{"formula": "I4/mmm CsAuCl3(112) on top of Ia-3 Gd2O3(110)", "xc": "r2SCAN+rVV10 with HSE06 band edges", "remark": "4f levels left out", "VBM of CsAuCl3 relative to Gd2O3 [eV]": 0.200, "CBM of CsAuCl3 relative to Gd2O3 [eV]": -4.35}
{"formula": "F-43m InSb(110) on top of R-3c Al2O3(01-12), lattice match 2", "xc": "r2SCAN+rVV10 with HSE06 band edges", "VBM of InSb relative to Al2O3 [eV]": 3.84, "CBM of InSb relative to Al2O3 [eV]": -4.27}
{"formula": "F-43m TiCoSb(110) on P63/mmc InGaO3(11-20)", "xc": "r2SCAN+rVV10 with HSE06 band edges", "VBM of TiCoSb relative to InGaO3 [eV]": 2.76, "CBM of TiCoSb relative to InGaO3 [eV]": 0.859}
{"formula": "P4/nmm BaHfN2(001) on Pnma SrZrO3(010)", "xc": "r2SCAN+rVV10 with HSE06 band edges", "VBM of BaHfN2 relative to SrZrO3 [eV]": 1.80, "CBM of BaHfN2 relative to SrZrO3 [eV]": -1.36}
{"formula": "Fm-3m MgO(100) on top of P6_3/mmc AgCoO2(0001), lattice match 2", "xc": "r2SCAN+rVV10 with HSE06 band edges", "VBM of MgO relative to AgCoO2 [eV]": -2.48, "CBM of MgO relative to AgCoO2 [eV]": 1.42}
{"formula": "Pnma CuSbS2(001) on top of Fm-3m BaO(100)", "xc": "r2SCAN+rVV10 with HSE06 band edges", "VBM of CuSbS2 relative to BaO [eV]": -0.105, "CBM of CuSbS2 relative to BaO [eV]": -1.69}
{"formula": "Cmm2 V2MoO8(010) on top of R-3m KPrS2(10-14)", "xc": "r2SCAN+rVV10 with HSE06 band edges", "remark": "4f levels left out", "VBM of V2MoO8 relative to KPrS2 [eV]": -2.04, "CBM of V2MoO8 relative to KPrS2 [eV]": -3.16}
{"formula": "Pnma Sb2Se3(100) on top of I-42d CuInSe2(110)", "xc": "r2SCAN+rVV10 with HSE06 band edges", "VBM of Sb2Se3 relative to CuInSe2 [eV]": -0.650, "CBM of Sb2Se3 relative to CuInSe2 [eV]": -0.0504}